{"formula": "Ti2C (dititanium carbide)", "sg": "C2/m, no. 12", "case": "C-site P (PC), 1/12 substitution", "xc": "MACE-MPA-0 (machine-learned potential)", "ΔE_sub [eV]": 0.62}
{"formula": "BaSb2O6 (barium antimonate)", "sg": "P-31m, no. 162", "case": "Ba-site Y (YBa), 1/6 substitution", "xc": "r2SCAN", "ΔE_sub [eV]": 1.12}
{"formula": "Pd6ZnPb", "sg": "P4/mmm", "case": "Al substituting for Pb, 1 in 4", "xc": "PBEsol", "ΔE_sub [eV]": -1.43}
{"formula": "r-TiAl2", "case": "Al-site Zn (ZnAl) (next to 6 Al and 6 Ti), 1/16 substitution", "xc": "SevenNet-l3i5 (machine-learned potential)", "ΔE_sub [eV]": 0.18}
{"formula": "CrB-type ThIr", "case": "Ir-site Ga (GaIr), 1/12 substitution", "xc": "r2SCAN", "ΔE_sub [eV]": 1.11}
{"formula": "KBr (potassium bromide)", "sg": "Pm-3m, no. 221", "case": "Br-site Se (SeBr), 1/16 substitution", "xc": "LDA", "remark": "doubtful: it includes the strain energy of another functional's geometry", "ΔE_sub [eV]": 3.44}
{"formula": "WC-type niobium mononitride", "sg": "P-6m2, no. 187", "case": "N-site S (SN), 1/18 substitution", "xc": "PBE", "remark": "doubtful: it includes the strain energy of another functional's geometry", "ΔE_sub [eV]": 2.08}
{"formula": "WSSe", "case": "S-site P (PS) in a sheet, 1/12 substitution", "xc": "PBE", "remark": "doubtful: it includes the strain energy of another functional's geometry", "ΔE_sub [eV]": 1.87}
{"formula": "LiAg2", "sg": "P-3m1, no. 164", "case": "Li-site Cd (CdLi), 1/9 substitution", "xc": "revTPSS", "remark": "doubtful: it includes the strain energy of another functional's geometry", "ΔE_sub [eV]": -0.15}
{"formula": "Cu3Au-type HfIr3", "case": "Ir-site Pt (PtIr), 1/24 substitution", "xc": "PET-OMAD-S (machine-learned potential)", "ΔE_sub [eV]": -0.47}
{"formula": "ordered Sn0.25Ge0.375Si0.375", "sg": "P3m1, no. 156", "case": "Si-site Ga (GaSi) (site 3 of 3), 1/12 substitution", "xc": "rSCAN", "remark": "doubtful: it includes the strain energy of another functional's geometry", "ΔE_sub [eV]": -0.31}
{"formula": "Mg", "sg": "Fm-3m", "case": "Au substituting for Mg, 1 in 27", "xc": "rSCAN", "ΔE_sub [eV]": -1.09}
{"formula": "L11 silver antimony telluride", "case": "Ag-site Pb (PbAg), 1/7 substitution", "xc": "r2SCAN", "ΔE_sub [eV]": -0.20}
{"formula": "MgIn2HfO6", "sg": "P-3m1, no. 164", "case": "Mg-site Bi (BiMg), 1/4 substitution", "xc": "optB88-vdW", "remark": "doubtful: it includes the strain energy of another functional's geometry", "ΔE_sub [eV]": 2.88}
{"formula": "Laves phase CsBi2", "case": "Bi-site Sb (SbBi), 1/16 substitution", "xc": "rev-vdW-DF2", "remark": "doubtful: it includes the strain energy of another functional's geometry", "ΔE_sub [eV]": 0.07}
{"formula": "NaNbS2", "sg": "P63/mmc, no. 194", "case": "Na-site Mg (MgNa), 1/8 substitution", "xc": "r2SCAN", "ΔE_sub [eV]": 1.42}
{"formula": "orthorhombic ThWB4", "sg": "Cmmm, #65", "case": "Ba atom occupying a Th lattice site, 1 in 4", "xc": "r2SCAN", "ΔE_sub [eV]": 3.25}
{"formula": "GaAl3", "sg": "Cmmm", "case": "Si substituting for Al (next to 8 Al and 4 Ga), 1 in 24", "xc": "PBEsol", "ΔE_sub [eV]": 0.44}
{"formula": "Hf2ZrS6", "sg": "P-3m1, no. 164", "case": "S-site Cl (ClS) (site 1 of 3), 1/24 substitution", "xc": "PBE+D3(BJ)", "ΔE_sub [eV]": -0.30}
{"formula": "Nb2WMoS8", "sg": "P-6m2", "case": "Br substituting for S (site 1 of 4), 1 in 24", "xc": "PET-OMAD-S (machine-learned potential)", "remark": "doubtful: it includes the strain energy of another functional's geometry", "ΔE_sub [eV]": -0.26}
{"formula": "CuAl3", "sg": "C2/m, no. 12", "case": "Al-site Sn (SnAl) (next to 8 Al and 4 Cu), 1/27 substitution", "xc": "PET-OMat-S (machine-learned potential)", "ΔE_sub [eV]": 0.77}
{"formula": "TiSnSe4", "sg": "P2/m, no. 10", "case": "Se-site P (PSe) (next to 1 Sn and 2 Ti), 1/16 substitution", "xc": "PBE+D3(BJ)", "ΔE_sub [eV]": 1.27}
{"formula": "Ba5Si3", "sg": "P4/ncc, no. 130", "case": "Ba-site Sr (SrBa) (13-fold site), 1/20 substitution", "xc": "vdW-DF-cx", "remark": "doubtful: it includes the strain energy of another functional's geometry", "ΔE_sub [eV]": -0.10}
{"formula": "Ca3TiCBi2", "sg": "P-6m2, no. 187", "case": "Bi-site Ge (GeBi), 1/8 substitution", "xc": "r2SCAN", "ΔE_sub [eV]": 0.48}
{"formula": "Mg2TiGeO6", "sg": "R3, no. 146", "case": "Ti-site In (InTi), 1/4 substitution", "xc": "MACE-MPA-0 (machine-learned potential)", "ΔE_sub [eV]": 5.85}
{"formula": "BeZnS2", "sg": "P3m1", "case": "P substituting for S (next to 3 Be and 1 Zn), under -3% of biaxial strain in the (0001) plane, 1 in 18", "xc": "PET-OMat-S (machine-learned potential)", "ΔE_sub [eV]": 2.08}
{"formula": "ordered InAl0.5Ga0.5S3", "sg": "R3, no. 146", "case": "In-site Pb (PbIn) (site 1 of 2), 1/6 substitution", "xc": "SCAN", "remark": "doubtful: it includes the strain energy of another functional's geometry", "ΔE_sub [eV]": 1.65}
{"formula": "In3Al5P8", "sg": "Cm", "case": "Ge substituting for P (site 8 of 8), 1 in 16", "xc": "PET-OMat-S (machine-learned potential)", "ΔE_sub [eV]": 1.77}
{"formula": "rutile hafnium dioxide", "sg": "P42/mnm, no. 136", "case": "O-site C (CO), 1/16 substitution", "xc": "PBEsol", "ΔE_sub [eV]": 9.45}
{"formula": "Ga2AlAsSb2", "sg": "P3m1, no. 156", "case": "Sb-site Ge (GeSb) (next to 3 Al and 1 Ga), 1/8 substitution", "xc": "optB88-vdW", "remark": "doubtful: it includes the strain energy of another functional's geometry", "ΔE_sub [eV]": 0.57}
{"formula": "orthorhombic cesium tetrahydroaluminate", "case": "Al-site Ge (GeAl), 1/4 substitution", "xc": "r2SCAN", "remark": "doubtful: it includes the strain energy of another functional's geometry", "ΔE_sub [eV]": 2.38}
{"formula": "InGaSSe", "sg": "R3m", "case": "Zn substituting for In, 1 in 7", "xc": "PET-OMat-S+D3(BJ) (machine-learned potential)", "ΔE_sub [eV]": 0.36}